Simulation summary

Compound; Symmetry; System; Method; Result
rhombohedral Ag-Al compound Ag4Al3; R3m, no. 160; -; r²SCAN; E_f 0.0 eV/atom
trigonal Sc-Pd-Ag-Ga compound ScPd2AgGa2; P-3m1, no. 164; V_{Pd}^×, 36-site supercell; r²SCAN; DOS within ~0.4 eV of E_F 0.438 states/eV per atom